Formula  Space group  System  Method  Remark  Result
amorphous In-Ga-Zn oxide (In:Ga:Zn = 1:4:1)  -  In atom (bonded to 5 O; 3.87 Å from the defect) at interstitial H (charge +1; as a hydroxyl; nearest metals Ga at 2.4 Å, Zn at 2.5 Å, Ga at 3.1 Å, Ga at 3.2 Å and Ga at 3.3 Å)  DFT (r2SCAN)  such values missed their lab check, which had only other elements; a learned potential made the glass; includes a lasting rearrangement of the glass  nuclear quadrupole interaction constant C_Q(¹¹⁵In) 252 MHz; quadrupolar asymmetry parameter η<sub>Q</sub> 0.36
acid ionization of [B(C<sub>3</sub>H<sub>3</sub>O<sub>4</sub>)(OH)<sub>2</sub>(H<sub>2</sub>O)] to [B(C<sub>3</sub>H<sub>2</sub>O<sub>4</sub>)(OH)<sub>2</sub>]⁻ and H⁺ with loss of H<sub>2</sub>O in aqueous solution  -  ligand, in any protonation state: malonate  ωB97M-V/SMD//B3LYP-D4 with 12 explicit outer waters  this method missed its lab check; the method's mean absolute error on like measurements is 1.6 log units  acid ionization constant (pK_a) at 25 °C -3.3; standard Gibbs free energy of reaction at 25 °C -18.8 kJ/mol
monoclinic hafnium dioxide  -  Zr–Nb defect pair (Zr<sub>Hf</sub>–Nb<sub>Hf</sub>), charge +1, atom: O with 1 Nb at 1.92 Å, 1 Hf at 2.13 Å and 1 Zr at 2.23 Å, 1.9 Å from the defect  r2SCAN ΔSCF  such values missed their lab check  O 1s binding energy shift with respect to the corresponding site in the pristine bulk 0.64 eV; O 1s binding energy minus its site-averaged value in the defect-free lattice 0.40 eV; O 1s initial-state CLS vs. the equivalent site in defect-free bulk 0.96 eV; final-state term of the O 1s CLS (referenced to the equivalent site in the defect-free bulk) -0.32 eV
cleavage of adsorbed SiH<sub>2</sub>Cl<sub>2</sub> to adsorbed SiH<sub>2</sub>Cl plus adsorbed Cl on Ru/Si-terminated CsCl-type RuSi(110) precovered to 2.1 tmm per nm²  -  0.97 nm² cell, tmm: trimethylenemethane  harmonic transition-state theory on RPBE//rev-vdW-DF2  the barrier may be far too high, as the path may not begin at the reactant's lowest pose  log10 of the backward rate constant in site⁻¹ s⁻¹ at 300 °C and unit coverages 0.4; decadic logarithm of the reactive sticking coefficient at 300 °C in the absence of blocking by the layer -10.6
N-vacancy defect near the interface between Al<sub>2</sub>SiO<sub>5</sub> and GaN(0001)  -  0.8 Å into the GaN from interface 2, the N face, (000-1), of GaN against Al2SiO5, total charge +2, reaction: H in the N vacancy → the vacancy + H on a nearby anion  hybrid DFT (HSE06)  one path at one site in one model; may include a change elsewhere in the stack; not checked against measurements  forward activation energy 2.12 eV; reverse reaction barrier 0.48 eV; ΔE = E<sub>final</sub> − E<sub>initial</sub> 1.64 eV
wurtzite Al0.75Sc0.25N with Mg on 4.17% of the cation sites and Si on 4.17% of the cation sites  -  stress-free, one quasi-random Al32Sc12Si2Mg2N48 cell, uniform polarization reversal through the layered hexagonal structure  DFT (r2SCAN)  the same calculation in r2SCAN+rVV10 missed its lab check; real films switch at far lower fields  intrinsic coercive field from max. dE/dP along the path, forward switching 18.4 MV/cm; intrinsic coercive field from the maximum slope of the switching path, backward 17.9 MV/cm
In-Ga-O in the amorphous phase (In:Ga at. ratio 2:1)  -  O atom (bonded to 3 In and 1 Ga; 3.95 Å from the defect) at interstitial H (charge -1; as a hydroxyl; nearest metals Ga at 2.5 Å, In at 2.6 Å, In at 2.7 Å, Ga at 2.8 Å and In at 3.5 Å)  DFT (r2SCAN)  not checked against measurements; a learned potential made the glass; it may ionize in a larger cell; metals trap two of the electrons, and in HSE06 such forms are almost never as stable as charge +1; without the cell's charged background, about 0.2 eV higher per unit of positive charge; with the core hole its sign may differ  initial-state ΔBE(O 1s) vs. the O mean in the defect-free film 0.08 eV; O 1s binding energy shift in the initial-state approximation, relative to the same atom without the defect -0.05 eV
the reaction Sc(N(CH3)2)3* → Sc(CH3NCH2)(N(CH3)2)2* + H* on Al/Sc-terminated Al3Sc(111) precovered with 6.9 CH3 per nm²  -  2.03 nm² cell  rev-vdW-DF2  this method missed its lab check on clean surfaces' barriers; it binds differently on the clean surface  transition-state energy relative to that on the clean surface, both referenced to the gas phase 2.09 eV
(0001) surface of β-Si<sub>3</sub>N<sub>4</sub> bearing 6.0 NH<sub>2</sub> and 6.0 NH per square nanometer  -  band of the symmetric N-H stretch of NH2 bonded to Hf (the higher in wavenumber of 2 such; one mode per cell) at the reacting site after the step N-H* + N-Hf(NH2)3* → (N)2Hf(NH2)2* + NH3 (earlier: HfCl4 binds at N-H and loses Cl as HCl, then NH3 replaces the grafted group's Cl with NH2, releasing HCl (three times)), supercell cross-section 1.5 nm²  r2SCAN+rVV10  such values missed their lab check in r2SCAN+rVV10; the product may have lower forms  wave number (harmonic) 3499 cm^-1; Morse-corrected vibrational frequency 3340 cm^-1; harmonic frequency of the deuterated isotopologue (D replacing H) 2531 cm^-1
cubic vanadium (V)  Im-3m  F at an interstitial site, lowest-energy site, F coordinated by 6 V, F from HF with H<sub>2</sub> released  PBEsol on rescaled r2SCAN geometries  not checked against measurements; run without spin, though r2SCAN would give the crystal moments  solution energy E<sub>sol</sub> excluding zero-point energy 0.76 eV; energy of solution corrected for zero-point vibrations using r2SCAN frequencies 0.71 eV
(10-10) face of AlN whose topmost Al atoms each carry one NH<sub>2</sub> and whose topmost N atoms each carry one H  -  loss peak (mostly the symmetric N-H stretch of weakly hydrogen-bonded NH2 bonded to Al) in the infrared difference spectrum (after less before, reacting groups only, field normal to the surface, 20 cm-1 line width) of the step N-H* + N-Hf(NH2)3* → (N)2Hf(NH2)2* + NH3 (earlier: HfCl4 binds at N-H and loses Cl as HCl, then NH3 replaces the grafted group's Cl with NH2, releasing HCl (three times)), supercell cross-section 0.9 nm²  r2SCAN+rVV10  the product may have lower forms  wave number (harmonic) 3462 cm^-1
polar orthorhombic (Pca21) Hf<sub>0.5</sub>Zr<sub>0.5</sub>O<sub>2</sub> with La on 3.12% of the cation sites and P on 3.12% of the cation sites  -  zero pressure, one Hf<sub>15</sub>Zr<sub>15</sub>LaPO<sub>64</sub> SQS  r2SCAN+rVV10  not checked against measurements  bulk modulus (Voigt–Reuss–Hill average) 202 GPa; G<sub>H</sub> 99 GPa
dissociative attachment of a free electron to WCl<sub>5</sub>(SH) (gas phase, products WCl<sub>4</sub>(SH)⁻ and Cl)  -  -  CCSD(T)//ωB97X-D3(BJ)  not checked against measurements; some of this molecule's thresholds have a large triples correction  0 K thermochemical limit for the reaction -1.47 eV
gallium(III) arsenide (GaAs)  -  vacancy–C defect pair (V<sub>As</sub>–C<sub>As</sub>), charge 0, C1 symmetry, local vibrational mode: the highest of 3, mainly a stretch of Ga-C  HSE06 at r2SCAN's lattice  -  ω<sub>harm</sub> (64-site cell, 1 k-point) 638 cm^-1
one Re atom on free-standing monolayer 1H-MoS<sub>2</sub> with O substituting both S atoms of one column  -  -  RPBE on r2SCAN+rVV10 geometries  the same calculation in r2SCAN+rVV10 missed its lab check  E<sub>ads</sub> at the most favorable site, referenced to the isolated atom, positive for binding 2.48 eV; E<sub>TS</sub> − E<sub>free</sub> atom for penetration through the sheet 0.77 eV; ΔE at the most stable site, relative to an adatom on the defect-free sheet -1.51 eV; energy at the top of the pass-through path measured from the adatom state on the pristine monolayer 1.74 eV
Al(CH<sub>3</sub>)<sub>3</sub>Cl + RuCl(CO)<sub>3</sub> → Ru(CH<sub>3</sub>)Cl(CO)<sub>3</sub> + Al(CH<sub>3</sub>)<sub>2</sub>Cl reaction with all species adsorbed on Al/Ru-terminated RuAl(110)  -  -  harmonic transition-state theory on optB88-vdW//rev-vdW-DF2  the same calculation in rev-vdW-DF2 missed its lab check on barriers; the barrier may be far too high, as the path may not begin at the reactant's lowest pose; only an estimate, as no saddle converged  log10 of the site-normalized forward rate constant in s⁻¹ at unit coverages, 200 °C 2.6; log10 of the site-normalized forward rate constant in s⁻¹ at unit coverages, 300 °C 4.5; log10 of the site-normalized forward rate constant in s⁻¹ at unit coverages, 400 °C 5.9; log10 of the backward rate constant in site⁻¹ s⁻¹ at 300 °C and unit coverages -2.7
the reaction SiH4* → SiH3* + H* on Si-terminated NbSi2(10-12) precovered with 3.9 N(CH3)2 per nm²  -  1.53 nm² cell  rev-vdW-DF2  this method missed its lab check on clean surfaces' barriers; the layer rearranges into a higher form than its reference, and a lower one may exist; it may split as it lands  E<sub>TS</sub> − E<sub>IS</sub>, with the adsorbed reactant as initial state 0.00 eV
amorphous In-Ga-Zn oxide (In:Ga:Zn = 3:2:1)  -  O atom (bonded to 1 In and 1 Ga; to 2 In and 1 Ga without the defect; 1.60 Å from the defect) at interstitial H (charge -1; as a hydroxyl; nearest metals Ga at 2.3 Å, Ga at 2.5 Å, In at 2.6 Å, In at 3.1 Å and In at 3.2 Å)  LAK on r2SCAN geometries  such values missed their lab check; a learned potential made the glass; metals trap two of the electrons, and in HSE06 such forms are almost never as stable as charge +1; includes a lasting rearrangement of the glass  nuclear quadrupole coupling constant C_Q of ¹⁷O 4.21 MHz
the aqueous cleavage of the Si-C bond of Si(OH)3-CH3 (a cluster model of a low-k organosilicate) by acid hydrolysis with H3O⁺  -  2 further explicit waters, etchant at 1 mol/L, dissociative path  ωB97M-V/C-PCM//B3LYP-D4  this method missed its lab check; probably too high, as the hydronium must stay beside the bond  reactant-complex free energy at 25 °C, referenced to the free reactants 21.0 kJ/mol; Gibbs energy of the first transition state relative to the separated reactants (Si-C breaks and H transfer, 25 °C) 158.8 kJ/mol; Gibbs energy of the first intermediate relative to the separated reactants (with the bond broken and nothing in its place, 25 °C) 112.3 kJ/mol; ΔG(separated reactants → intermediate 2) at 25 °C (bond cleavage with no replacement) 130.5 kJ/mol; ΔG of TS3 vs. separated reactants (Si-O bond forming, 2 H transfers, 25 °C) 130.7 kJ/mol; G<sub>rel</sub> of the product complex (25 °C, reference: infinitely separated reactants) -54.9 kJ/mol
β-ZrF<sub>4</sub>(100) decorated with a single ZrF<sub>4</sub> unit  -  ligand transfer F* + Zn(C2H5)2 → C2H5* + ZnF(C2H5), which hands C2H5 to the added Zr atom (originally bonded to 6 F), 1.54 nm^2 surface supercell  r2SCAN+rVV10  this method missed its lab check on barriers; a lower path may exist; the product has a lower form  largest cumulative energy rise from any state to a later one on the reaction and desorption pathway 2.45 eV
gas-phase protolysis Ti(N(CH3)2)2Cl2 + HI → Ti(N(CH3)2)2ClI + HCl  -  -  ωB97M-V//ωB97X-D3(BJ)  -  Eckart tunnelling factor κ at 100 °C for the highest TS 1.1; Eckart tunnelling factor κ at 200 °C for the highest TS 1; Eckart tunnelling factor κ at 300 °C for the highest TS 1; Eckart tunnelling factor κ at 400 °C for the highest TS 1
reaction Ru(CH3)Cp(CO)2* → RuCp(CO)2* + CH3* on Ru(0001) precovered with 7.5 NH per nm²  -  cell cross-section 1.59 nm^2  harmonic transition-state theory on RPBE//rev-vdW-DF2  the layer has a lower arrangement that the search missed; may be too fast, as any rise to the separated fragments isn't counted  decadic logarithm of the reactive sticking coefficient at 300 °C in the absence of blocking by the layer -21.2
zinc-blende BP  F-43m  Cd on B's site, with the pure elements as reservoirs  hybrid DFT (HSE06)  not converged with the cell's size; not checked against measurements  formation energy (E<sub>F</sub> = E<sub>g</sub>/2) 5.46 eV; most stable charge state with the Fermi level at midgap -1 e; formation energy at the VBM for charge state +1 5.50 eV; formation energy at the VBM for charge state 0 5.71 eV; formation energy at the VBM for charge state -1 6.44 eV
cubic scandium(III) oxide  -  vacancy–Al defect pair (V<sub>O</sub>–Al<sub>Sc</sub>), lowest formation energy configuration for each q  hybrid DFT (HSE06)  not checked against measurements  lowest eigenvalue of the elastic dipole tensor in charge state +2, with the Fermi level at the VBM (positive for lattice expansion) -10.6 eV; intermediate principal value of the elastic dipole tensor (positive = expansive) for charge state +2, Fermi level at the VBM -6.1 eV; maximum eigenvalue of the elastic dipole tensor P<sub>ij</sub> for q = +2 and E<sub>F</sub> = E<sub>VBM</sub> (positive = expansive) -0.4 eV